First-principles data

* MgZn2O3 (Cc), (010) surface, 14.5 Å film: HISS VBM depth below vacuum 7.2 eV
* Nb3W(0001) surface (R-3m), slab thickness = 3.7 Å: DFT (PBEsol) E_surf 3.0 J m-2
* Sc3RuPd2(101) surface (P4/mmm), slab thickness = 9.2 Å: AM05 electronic DOS in a window of about ±0.2 eV centered on the Fermi energy 0.660 states/eV per atom
* WPd3Cu2 (P4/mmm), silver on the copper site (AgCu), substitution level 1/8: DFT-LDA electronic DOS in a window of about ±0.4 eV centered on the Fermi energy 0.653 states/eV per atom
* RhZn15 (P312), neutral zinc vacancy (VZn) (site 2 of 5), supercell size: 48 atoms, chemical potential limit: Rh-rich: SevenNet-l3i5 (machine-learned potential) E_form -0.1 eV
* Pd14ZnAs (Amm2), neutral zinc-on-palladium antisite (ZnPd) (site 1 of 7), vs. pure elements, 32 atoms/cell: DFT (PBEsol) E_form -1.4 eV
* HfAlC2(110) surface (P4/mmm), slab thickness = 9.0 Å: r2SCAN+SOC work function Φ 4.3 eV
* K3CdH5 (I4/mcm): HSE06@PBE computed bandgap 4.6 eV
* Ti3Ta2NbRu6 (I4/mmm), neutral Nb-on-Ti antisite (site 1 of 2), 24-atom cell: r2SCAN meta-GGA electronic DOS in a window of about ±0.4 eV centered on the Fermi energy 1.087 states/eV per atom
* Sc14Hf14Ir19Pd2 (P1), dopants on nearby sites: HSE03 (remark: doubtful: it includes the strain energy of another functional's geometry) pair binding energy (negative = bound) -0.035 eV
* La2Y3(11-20) surface (R-3m), slab thickness = 3.6 Å: HSE06 hybrid DFT (remark: doubtful: it includes the strain energy of another functional's geometry) E_surf 1.0 J m-2
* B2 RhAl (Pm-3m), molybdenum on the aluminum site (MoAl), substitution level 1/16: WC electronic DOS in a window of about ±0.4 eV centered on the Fermi energy 0.496 states/eV per atom, spin polarisation in the vicinity of the Fermi level 16.94 %, largest local magnetic moment (spin contribution) 1.140 μ_B
* Ta2NbP, (010)-cut slab, thickness ≈ 14 Å, indices referred to the ordered cell, V substituted for the outermost Nb: HSE03 computed bandgap 0.0 eV
* HfZrB4(11-20) surface (P6/mmm), slab thickness = 9.4 Å: optB88-vdW computed bandgap 0.0 eV
* RuRh4Pt7 (P-3m1), copper on the platinum site (CuPt) (site 1 of 4), 3.57% Cu substitution: vdW-DF3-opt1 electronic DOS in a window of about ±0.4 eV centered on the Fermi energy 1.492 states/eV per atom
* UHg2 (P6/mmm), (10-11) surface, 9.8 Å film: r2SCAN meta-GGA (remark: doubtful: it includes the strain energy of another functional's geometry) E_surf 1.2 J m-2
* VW, (001)-cut slab, slab thickness ca. 9 Å, Miller indices {110} in the underlying cubic lattice, Ti substitution at the outermost V positions: r2SCAN meta-GGA work function Φ 4.9 eV
* NaHgPbSb (F-43m): vdW-DF3-opt2 bulk modulus K 36 GPa
* Sr3In2P4 (Pnnm), thallium on the indium site (TlIn), 12.5% Tl substitution: B3PW91 computed largest gap near EF 1.573 eV, computed energy gap between occupied and unoccupied states 1.573 eV
* La3GeSe2 (Immm), neutral Se interstitial, 30-atom cell, from the pure elements: rev-vdW-DF2 (remark: doubtful: it includes the strain energy of another functional's geometry) E_form 0.6 eV
* Zr2Pd9Al (P4/mmm): r2SCAN+SOC electronic DOS in a window of about ±0.4 eV centered on the Fermi energy 0.304 states/eV per atom
* Ca3Pd2Ga3Ge(10-10) surface (P-62m), slab thickness = 6.3 Å: PET-OMAD-S (machine-learned potential) E_surf 0.9 J m-2
* TlBr(11-20) surface (P63/mmc), slab thickness = 11.2 Å: DFT (PBEsol) computed bandgap 1.9 eV [measured: bulk TlBr (CsCl type, Pm-3m): band gap = 2.68 eV]
* Pb4SnSSe4 (C2/m), (010) surface, 8.5 Å film: HISS VBM depth below vacuum 4.9 eV